Simulation summary

We ran r2SCAN on r2SCAN+rVV10 geometries on a surface Si atom (bonded to 4 O, and to C of the adsorbate; 1.0 Å below the adsorbate-free surface's top heavy atom) beside intact adsorbed AlMe3 on dried amorphous SiO₂ substrate with exposed, strained silicon sites and 1.4 × 10¹⁴ free OH groups per cm² (coverage 0.69 per nm²) (remark: one small patch, and a learned potential made the glass; the surface is metastable, as it has a lower form; partly dissociated, with a bond stretched by over 18%; at best metastable, as a reacted form is lower) and found that its Bader charge of Si (ground state) is 3.13 e and its Bader charge of Si (with the core hole, counting its charge) is 2.91 e.
When a surface Si atom (bonded to H and 2 Si, and to O of the adsorbate; 0.1 Å above the adsorbate-free surface's top heavy atom; one of 2 alike) beside reacted H2O2 (split into O (on Si) and H2O (with no bond to the surface)) on H-covered Si(100)-p(2×1) with all dimers doubly occupied (one H per dimer Si) (coverage 0.85 per nm²) is calculated with r2SCAN on r2SCAN+rVV10 geometries (remark: other products may be lower), the Bader charge of Si (ground state) is 1.48 e and the Bader charge of Si (with the core hole, counting its charge) is 0.49 e.